Compound & Space group & Functional & Result \\
\hline
orthorhombic FeNi₆Pt₅ & Immm, orthorhombic & DFT-r2SCAN & shear modulus of elasticity 86.3 GPa; Young's modulus 230 GPa; Poisson ratio (ν) 0.33; ρ 14.9 g cm⁻³; modulus of hydrostatic compression 225 GPa; universal anisotropy factor AU 0.54 \\
tetragonal NbRhCu & I4mm, tetragonal & DFT-r2SCAN & mean ε2 over 800–2500 nm (interband only, no Drude term) 28 \\
monoclinic Na₃Ni₂RuO₆ & C2/m, monoclinic & r²SCAN+U & volume 10.5 A^3/atom \\
triclinic C₆H₈B₂O₄ & P1̄, triclinic & r²SCAN+rVV10 & E_above_hull 170 meV per atom; energy of cohesion 5.19 eV/atom; ρ 1.60 g cm⁻³ \\
orthorhombic BaGdAgSe₃ & Cmcm, orthorhombic & r²SCAN+rVV10 shifted to the HSE06 gap & theoretical absorption onset energy minus bandgap 0.44 eV; direct absorption onset at α = 10 μm⁻¹ 3.21 eV; absorption coefficient at 589 nm from direct transitions 0.00 per μm; ideal solar cell efficiency for a 0.5 μm thick absorber with direct absorption only 9.1 % \\
Ti5MnSb2 & I4/mcm & DFT-r2SCAN & Fermi-level DOS including spin-orbit effects 0.92 per eV per atom \\
monoclinic AlGe & Cm, monoclinic & DFT-r2SCAN & volume 20.1 A^3/atom \\
orthorhombic SrAu₂Sb & Cmcm, orthorhombic & DFT-r2SCAN & gold 5d occupation number per atom 9.8; EF-referenced center of mass of the occupied Au 5d partial DOS -4.28 eV; antimony 5s occupation number per atom 1.8; EF-referenced center of mass of the occupied Sb 5s partial DOS -9.26 eV; antimony 5p occupation number per atom 4.0; EF-referenced center of mass of the occupied Sb 5p partial DOS -2.86 eV \\